* Ti₆N₂O [P-31m, #162], neutral native Ti interstitial (Tiᵢ), 27 atoms per supercell: optB86b-vdW density of states within about 0.4 eV of the Fermi energy 0.698 states/eV per atom
* LiPd₂ [Fd-3m, #227]: DFT-HSE06 density of states within about 0.4 eV of the Fermi energy 0.362 states/eV per atom
* HfNbC [Cm, #8]: DFT-r2SCAN density of states within about 0.4 eV of the Fermi energy 0.626 states/eV per atom, Γ-point frequency of the computational cell's topmost phonon branch 635.8 cm-1
* Y3Fe2Ge7 [P2/m], neutral Fe vacancy, 24-atom cell: DFT-PBEsol density of states within about 0.4 eV of the Fermi energy 0.586 states/eV per atom
* NbW₂Se₆ [Cm, #8]: DFT-r2SCAN density of states within about 0.4 eV of the Fermi energy 0.359 states/eV per atom
* YbAg₂Si₂ [I4/mmm, #139], Li dopant on an Ag site (LiAg), 1 in every 10 substituted: HSE12s density of states within about 0.4 eV of the Fermi energy 0.261 states/eV per atom
* U₂SbAsSe₂ [P2₁/m, #11]: PBEsol+SOC density of states within about 0.4 eV of the Fermi energy 1.730 states/eV per atom, largest local magnetic moment (spin contribution) 1.792 Bohr magnetons, maximum absolute local orbital moment 2.079 Bohr magnetons
* WSi₂C₃ [P3m1, #156]: BEEF-vdW density of states within about 0.4 eV of the Fermi energy 0.302 states/eV per atom